Computed values

HISS gives the (100) surface of Ag8Al (I4/mmm) (17.1 Å film) (remark: doubtful) a density of states within about 0.2 eV of the Fermi level of 0.221 states/eV per atom.
HISS gives FeVSb (P63/mmc, #194) a density of states within about 0.2 eV of the Fermi level of 0.213 states/eV per atom and a spin polarisation near the Fermi level of 11.89 %.
HSEsol predicts that CuTaTi (P4/nmm, #129) has a density of states within about 0.2 eV of the Fermi level of 0.735 states/eV per atom.
DFT (r2SCAN) gives Al6ZrSc2 (P6/mmm, #191) a density of states within about 0.2 eV of the Fermi level of 0.309 states/eV per atom.
hybrid DFT (HSE06) gives the (100) surface of WTaAs3 (C2/m) (11.0 Å film) a density of states within about 0.2 eV of the Fermi level of 0.404 states/eV per atom.
hybrid DFT (HSE06) predicts that the (101) surface of AuCuIn4 (P4/mmm) (3.7 Å film) has a density of states within about 0.2 eV of the Fermi level of 0.346 states/eV per atom.
DFT (r2SCAN) predicts that the PdCo4Mn(110) surface (P2/m, #10) (8.9 Å thick film) has a density of states within about 0.2 eV of the Fermi level of 0.669 states/eV per atom, a spin polarisation near the Fermi level of -61.05 % and a largest spin moment on one atom of 4.149 μB.
DFT (PBEsol) predicts that the rutile-type iridium dioxide(101) surface (10.3 Å thick film) has a density of states within about 0.2 eV of the Fermi level of 0.548 states/eV per atom.